DFT results

| formula | space group | case | measured | functional | remark | E_form [eV/atom] |
|---|---|---|---|---|---|---|
| VPt4 | I4/m | - | - | OFR2 | doubtful: it includes the strain energy of another functional's geometry | -0.4 |
| Cs3Tl2GaO6 | C2/m | - | - | SevenNet-0 (machine-learned potential) | - | -1.1 |
| Sr2MnRh4Sb3 | P-4m2 | - | - | r²SCAN | not the ground state | -0.7 |
| Sr12AgPt3 | R-3 | - | - | GGA-PBEsol | - | -0.4 |
| Cd2Zn2S3Se | R3m | - | - | mBEEF | doubtful: it includes the strain energy of another functional's geometry | -0.8 |
| TaWMoSe6 | Cm | - | - | optB88-vdW | doubtful: it includes the strain energy of another functional's geometry | -0.6 |
| La5PtZn4 | P4/mmm | - | - | PET-OMAD-S (machine-learned potential) | - | -0.5 |
| LaB7C | P-6m2 | - | - | r²SCAN | - | 0.3 |
| Ba2SnGeO6 | P21 | - | - | GGA-PBEsol | - | -2.3 |
| CsAuClF2 | C2/m | - | - | PET-MAD-S 1.6 (machine-learned potential) | - | -1.7 |
| Tm2Pd2In | P4/mbm | - | - | GGA-PBEsol | - | -0.8 |
| Ti4IrRh | P4/mmm | - | - | LDA | doubtful: it includes the strain energy of another functional's geometry | -0.7 |
| FeCo2Pt | I-4m2 | - | - | GGA-PBEsol | - | -0.1 |
| TlInCl6 | C2 | - | - | vdW-DF-C09 | - | -1.2 |
| LaBS3 | P21/m | - | - | GGA-PBEsol | - | -1.3 |
| Zr2Ti2Se5S3 | Cm | - | - | r²SCAN+D3(BJ) | - | -1.5 |
| Ni4In6BiSb | Amm2 | - | - | r²SCAN | - | -0.1 |
| CuIn2PSe2 | I-4m2 | - | - | r²SCAN+SOC | - | -0.5 |
| Pt2AgCu4 | R3m | - | - | PET-MAD-S 1.6 (machine-learned potential) | - | 0.0 |
| Nb2Rh | I4/mcm | - | - | r²SCAN-L | doubtful: it includes the strain energy of another functional's geometry | -0.2 |
| Ba3Sc4O9 | R-3m | - | - | SevenNet-l3i5 (machine-learned potential) | - | -3.2 |
| bismuth cobaltite | Pnma | - | - | r²SCAN+rVV10 | - | -1.3 |
| V3CoNi2Si3 | P3m1 | - | - | LDA | doubtful: it includes the strain energy of another functional's geometry | -0.1 |
| cotunnite HfO2 | Pnma | - | HfO2 (phase not stated): formation enthalpy = -1120 kJ/mol (298 K) | GGA-PBEsol | - | -3.5 |
| WMoS3Te | Pm | - | - | r²SCAN+rVV10 | doubtful: it includes the strain energy of another functional's geometry | -0.8 |
| ZrSn3Se8 | P2/m | - | - | MACE-MPA-0 (machine-learned potential) | doubtful: it includes the strain energy of another functional's geometry | -0.6 |
| HfTaSe | P4/nmm | 2D sheet, 1 layer | - | rVV10 | - | -0.6 |
| MoIr6Ga | P4/mmm | - | - | r²SCAN | - | -0.3 |
| ordered NiTe0.5Se1.5 | C2/m | - | - | LDA | doubtful: it includes the strain energy of another functional's geometry | -0.2 |
| Ga8Al2N4As3P3 | Pm | - | - | SevenNet-l3i5 (machine-learned potential) | - | -0.2 |
| Sr2SbBr | I41/amd | - | - | SOGGA | - | -1.5 |
| InGaS3 | P61 | - | - | HSE | doubtful: it includes the strain energy of another functional's geometry | -0.8 |